Simulation summary

Task: estimate the r2SCAN result for KV4O10 [No. 63].
Answer: shear modulus 33 GPa and Young's modulus 84 GPa

Task: estimate the r2SCAN result for Ag3SnP7 [P21/m].
Answer: shear modulus 38 GPa and Young's modulus 96 GPa

Q: What does r2SCAN give for Ba3Si4P6 [No. 11]?
A: The shear modulus is 34 GPa and the Young's modulus is 86 GPa.

Task: estimate the r2SCAN result for Rh2MnGa [No. 225].
Answer: shear modulus 95 GPa and Young's modulus 246 GPa

Q: What does r2SCAN+rVV10 give for MgRu2Sb [No. 225]?
A: The shear modulus is 111 GPa and the Young's modulus is 279 GPa.

Q: What does r2SCAN give for Y5Ga2Sb2 [No. 64]?
A: The shear modulus is 37 GPa and the Young's modulus is 93 GPa.

Q: What does r2SCAN+rVV10 give for NaAuGa3 [I4mm]?
A: The shear modulus is 17 GPa and the Young's modulus is 46 GPa.

Q: What does r2SCAN give for Fe3Zn4 [No. 176]?
A: The shear modulus is 54 GPa and the Young's modulus is 143 GPa.

Task: estimate the r2SCAN+rVV10 result for Y2Se2S [No. 71].
Answer: shear modulus 28 GPa and Young's modulus 72 GPa

Task: estimate the r2SCAN result for Ho2CuS [No. 63].
Answer: shear modulus 42 GPa and Young's modulus 109 GPa

Task: estimate the r2SCAN+U result for Sr2ScWO6 [No. 148].
Answer: shear modulus 48 GPa and Young's modulus 132 GPa

Task: estimate the r2SCAN+rVV10 result for Y5Ir2O12 [No. 12].
Answer: shear modulus 71 GPa and Young's modulus 186 GPa